Calculated properties

1. La₄Pd₃Cu (Pmm2): DFT-r2SCAN (remark: metallic, and in good metals electrons carry most of the heat) K/G 4.56, longitudinal wave velocity 3.29 km s⁻¹, transverse speed of sound 1.36 km s⁻¹, average sound velocity 1.54 km s⁻¹, θ_D 155 K, glass limit of κ_lat 0.38 W m-1 K-1